Task: estimate the r2SCAN meta-GGA result for an aluminum atom occupying a tin lattice site (AlSn) (site 3 of 3) in Pb5 S4 Se4 Sn3 [Pmm2, orthorhombic] (site fraction 1/6).
Answer: lattice parameter along the a axis 5.984 Å, cell length b 5.995 Å, unit-cell parameter c 12.11 Å, average bond length at the dopant site (6 nearest neighbors) 2.781 Å and volumetric strain based on volume per atom -1.692 %

Q: What does r2SCAN meta-GGA give for a bismuth atom occupying a tellurium lattice site (BiTe) in Cd3 Mg1 Te4 [P-43m, cubic] (site fraction 1/16)?
A: The lattice parameter along the a axis is 6.544 Å, the average bond length at the dopant site (4 nearest neighbors) is 2.849 Å and the volumetric strain based on volume per atom is 0.455 %.

Task: estimate the r2SCAN meta-GGA result for a zirconium atom occupying a titanium lattice site (ZrTi) (15-fold site) in O1 Pt1 Ti3 [I4/mcm, tetragonal] (4.17% Zr doping).
Answer: lattice parameter along the a axis 5.710 Å, unit-cell parameter c 8.412 Å, average bond length at the dopant site (2 nearest neighbors) 2.141 Å and volumetric strain based on volume per atom 1.167 %

Task: estimate the r2SCAN meta-GGA result for a chromium atom occupying a manganese lattice site (CrMn) (next to 6 Co and 2 Mn) in Co3 Mn4 [R-3, rhombohedral] (site fraction 1/16) (remark: doubtful).
Answer: lattice parameter along the a axis 10.83 Å, unit-cell parameter c 4.973 Å, average bond length at the dopant site (8 nearest neighbors) 2.434 Å and volumetric strain based on volume per atom 0.567 %

Task: estimate the r2SCAN meta-GGA result for a hafnium atom occupying a zirconium lattice site (HfZr) in N2 Te1 Zr2 [P-3m1, trigonal] (site fraction 1/12).
Answer: lattice parameter along the a axis 3.694 Å, unit-cell parameter c 7.087 Å, average bond length at the dopant site (4 nearest neighbors) 2.144 Å and volumetric strain based on volume per atom -0.210 %

Task: estimate the r2SCAN meta-GGA result for In4SnTe5 [I4/mmm].
Answer: lattice parameter along the a axis 4.425 Å, unit-cell parameter c 31.36 Å, crystal density 6.576 g cm⁻³, mean nearest-neighbour (NN) spacing 3.128 Å and shortest interatomic distance d_min 3.127 Å

Q: What does r2SCAN meta-GGA give for a gold atom occupying an indium lattice site (AuIn) in zinc blende indium(III) arsenide (site fraction 1/16)?
A: The lattice parameter along the a axis is 6.094 Å, the average bond length at the dopant site (4 nearest neighbors) is 2.517 Å and the volumetric strain based on volume per atom is -0.637 %.

Q: What does r2SCAN meta-GGA give for a magnesium atom occupying a scandium lattice site (MgSc) (site 2 of 2) in O6 Pb1 Sc2 Zr1 [R3, rhombohedral] (site fraction 1/8)?
A: The lattice parameter along the a axis is 5.551 Å, the unit-cell parameter c is 14.57 Å, the average bond length at the dopant site (6 nearest neighbors) is 2.156 Å and the volumetric strain based on volume per atom is -0.826 %.